Computed values

Compound & Space group & Method & Result \\
\hline
tetragonal V₈W & I4/mmm & r²SCAN & unscreened plasma frequency 4.42 eV; Fermi velocity v_F (rms) 2.79 ×10⁵ m/s; interconnect figure of merit ρλ 7.69 ×10⁻¹⁶ Ω m²; lowest free-carrier plasma energy 3.77 eV; ω_p,max 5.49 eV; ρλ along the most favorable axis 4.89 ×10⁻¹⁶ Ω m² \\
tetragonal La₂Pd₃GaSi₄ & P-4m2 & r²SCAN & unscreened plasma frequency 4.58 eV; Fermi velocity v_F (rms) 6.65 ×10⁵ m/s; interconnect figure of merit ρλ 16.4 ×10⁻¹⁶ Ω m²; lowest free-carrier plasma energy 2.47 eV; ω_p,max 5.33 eV; ρλ along the most favorable axis 12.3 ×10⁻¹⁶ Ω m² \\
tetragonal TiCuGaSi & P4/nmm & r²SCAN & unscreened plasma frequency 4.70 eV; Fermi velocity v_F (rms) 4.78 ×10⁵ m/s; interconnect figure of merit ρλ 11.3 ×10⁻¹⁶ Ω m²; lowest free-carrier plasma energy 4.03 eV; ω_p,max 5.00 eV; ρλ along the most favorable axis 10.3 ×10⁻¹⁶ Ω m² \\
orthorhombic PdGeTe & Pca2₁ & r²SCAN & unscreened plasma frequency 1.65 eV; Fermi velocity v_F (rms) 4.04 ×10⁵ m/s; interconnect figure of merit ρλ 77.0 ×10⁻¹⁶ Ω m²; lowest free-carrier plasma energy 1.54 eV; ω_p,max 1.80 eV; ρλ along the most favorable axis 64.3 ×10⁻¹⁶ Ω m² \\
orthorhombic WCo₂Rh & Cmcm & r²SCAN & unscreened plasma frequency 2.94 eV; Fermi velocity v_F (rms) 2.89 ×10⁵ m/s; interconnect figure of merit ρλ 18.3 ×10⁻¹⁶ Ω m²; lowest free-carrier plasma energy 2.79 eV; ω_p,max 3.08 eV; ρλ along the most favorable axis 16.9 ×10⁻¹⁶ Ω m² \\
monoclinic Ba₂LaIn₂Bi₄ & C2/m & r2SCAN+rVV10 & unscreened plasma frequency 2.26 eV; Fermi velocity v_F (rms) 4.37 ×10⁵ m/s; interconnect figure of merit ρλ 46.1 ×10⁻¹⁶ Ω m²; lowest free-carrier plasma energy 1.35 eV; ω_p,max 2.83 eV; ρλ along the most favorable axis 33.0 ×10⁻¹⁶ Ω m² \\
Pd8Al2Sn & C2/m & r²SCAN & unscreened plasma frequency 5.39 eV; Fermi velocity v_F (rms) 6.61 ×10⁵ m/s; interconnect figure of merit ρλ 12.2 ×10⁻¹⁶ Ω m²; lowest free-carrier plasma energy 4.97 eV; ω_p,max 6.06 eV; ρλ along the most favorable axis 10.1 ×10⁻¹⁶ Ω m² \\
tetragonal Ti₂Co₃Zn & P4/mmm & r²SCAN & unscreened plasma frequency 3.07 eV; Fermi velocity v_F (rms) 2.82 ×10⁵ m/s; interconnect figure of merit ρλ 17.6 ×10⁻¹⁶ Ω m²; lowest free-carrier plasma energy 1.12 eV; ω_p,max 3.67 eV; ρλ along the most favorable axis 12.4 ×10⁻¹⁶ Ω m² \\
orthorhombic SrRu₂Sn₃ & Cmcm & r²SCAN & unscreened plasma frequency 3.55 eV; Fermi velocity v_F (rms) 4.37 ×10⁵ m/s; interconnect figure of merit ρλ 18.6 ×10⁻¹⁶ Ω m²; lowest free-carrier plasma energy 3.19 eV; ω_p,max 3.99 eV; ρλ along the most favorable axis 15.2 ×10⁻¹⁶ Ω m² \\
La6GaGe2 & Immm & r²SCAN & unscreened plasma frequency 1.52 eV; Fermi velocity v_F (rms) 2.15 ×10⁵ m/s; interconnect figure of merit ρλ 49.7 ×10⁻¹⁶ Ω m²; lowest free-carrier plasma energy 1.11 eV; ω_p,max 1.90 eV; ρλ along the most favorable axis 35.4 ×10⁻¹⁶ Ω m² \\
tetragonal Ca₄NTe₂ & I4/mmm & r2SCAN+rVV10 & unscreened plasma frequency 2.61 eV; Fermi velocity v_F (rms) 3.85 ×10⁵ m/s; interconnect figure of merit ρλ 30.6 ×10⁻¹⁶ Ω m²; lowest free-carrier plasma energy 1.37 eV; ω_p,max 3.05 eV; ρλ along the most favorable axis 23.0 ×10⁻¹⁶ Ω m² \\
rhombohedral Ag₄InF₈ & R-3m & r²SCAN & unscreened plasma frequency 0.75 eV; Fermi velocity v_F (rms) 0.86 ×10⁵ m/s; interconnect figure of merit ρλ 84.8 ×10⁻¹⁶ Ω m²; lowest free-carrier plasma energy 0.09 eV; ω_p,max 0.91 eV; ρλ along the most favorable axis 57.0 ×10⁻¹⁶ Ω m² \\
rhombohedral Mg₂Pd₃Si & R-3m & r²SCAN & unscreened plasma frequency 3.43 eV; Fermi velocity v_F (rms) 5.98 ×10⁵ m/s; interconnect figure of merit ρλ 27.1 ×10⁻¹⁶ Ω m²; lowest free-carrier plasma energy 2.56 eV; ω_p,max 4.71 eV; ρλ along the most favorable axis 15.4 ×10⁻¹⁶ Ω m² \\
cubic MgHfRuRh & F-43m & r²SCAN & unscreened plasma frequency 5.85 eV; Fermi velocity v_F (rms) 6.11 ×10⁵ m/s; interconnect figure of merit ρλ 9.24 ×10⁻¹⁶ Ω m² \\
rhombohedral Ir₂Pd₃ & R-3m & r²SCAN & unscreened plasma frequency 6.65 eV; Fermi velocity v_F (rms) 4.39 ×10⁵ m/s; interconnect figure of merit ρλ 5.72 ×10⁻¹⁶ Ω m²; lowest free-carrier plasma energy 5.35 eV; ω_p,max 7.21 eV; ρλ along the most favorable axis 4.94 ×10⁻¹⁶ Ω m² \\
monoclinic LaPtGe₃ & P2/m & r²SCAN & unscreened plasma frequency 3.62 eV; Fermi velocity v_F (rms) 6.03 ×10⁵ m/s; interconnect figure of merit ρλ 24.4 ×10⁻¹⁶ Ω m²; lowest free-carrier plasma energy 2.15 eV; ω_p,max 4.30 eV; ρλ along the most favorable axis 18.5 ×10⁻¹⁶ Ω m² \\
cubic RhPtZnGa & F-43m & r²SCAN & unscreened plasma frequency 5.72 eV; Fermi velocity v_F (rms) 4.94 ×10⁵ m/s; interconnect figure of merit ρλ 11.0 ×10⁻¹⁶ Ω m² \\
Ag2Au4Sn3 & C2/m & r²SCAN & unscreened plasma frequency 5.73 eV; Fermi velocity v_F (rms) 9.36 ×10⁵ m/s; interconnect figure of merit ρλ 14.6 ×10⁻¹⁶ Ω m²; lowest free-carrier plasma energy 4.04 eV; ω_p,max 6.41 eV; ρλ along the most favorable axis 12.0 ×10⁻¹⁶ Ω m² \\
hexagonal Mn₃Sn & P6₃/mmc & r²SCAN & unscreened plasma frequency 1.87 eV; Fermi velocity v_F (rms) 1.70 ×10⁵ m/s; interconnect figure of merit ρλ 26.4 ×10⁻¹⁶ Ω m²; lowest free-carrier plasma energy 1.87 eV; ω_p,max 1.88 eV; ρλ along the most favorable axis 24.8 ×10⁻¹⁶ Ω m² \\
tetragonal TmCuSb₂ & P4/nmm & r²SCAN & unscreened plasma frequency 5.12 eV; Fermi velocity v_F (rms) 8.78 ×10⁵ m/s; interconnect figure of merit ρλ 19.0 ×10⁻¹⁶ Ω m²; lowest free-carrier plasma energy 2.47 eV; ω_p,max 6.02 eV; ρλ along the most favorable axis 14.4 ×10⁻¹⁶ Ω m² \\
SrScSb & P4/nmm & r2SCAN+rVV10 & unscreened plasma frequency 1.96 eV; Fermi velocity v_F (rms) 2.72 ×10⁵ m/s; interconnect figure of merit ρλ 40.2 ×10⁻¹⁶ Ω m²; lowest free-carrier plasma energy 1.24 eV; ω_p,max 2.23 eV; ρλ along the most favorable axis 32.6 ×10⁻¹⁶ Ω m² \\
trigonal Sr₃NiFe₂O₉ & P-3m1 & r2SCAN+U & unscreened plasma frequency 2.36 eV; Fermi velocity v_F (rms) 3.13 ×10⁵ m/s; interconnect figure of merit ρλ 36.8 ×10⁻¹⁶ Ω m²; lowest free-carrier plasma energy 2.23 eV; ω_p,max 2.43 eV; ρλ along the most favorable axis 35.3 ×10⁻¹⁶ Ω m² \\
ScAlGe2 & P4/mmm & r²SCAN & unscreened plasma frequency 7.78 eV; Fermi velocity v_F (rms) 9.85 ×10⁵ m/s; interconnect figure of merit ρλ 8.59 ×10⁻¹⁶ Ω m²; lowest free-carrier plasma energy 7.25 eV; ω_p,max 8.04 eV; ρλ along the most favorable axis 8.16 ×10⁻¹⁶ Ω m² \\
tetragonal BaFeAgP & P4/nmm & r²SCAN & unscreened plasma frequency 2.24 eV; Fermi velocity v_F (rms) 3.54 ×10⁵ m/s; interconnect figure of merit ρλ 39.3 ×10⁻¹⁶ Ω m²; lowest free-carrier plasma energy 1.46 eV; ω_p,max 2.54 eV; ρλ along the most favorable axis 32.7 ×10⁻¹⁶ Ω m² \\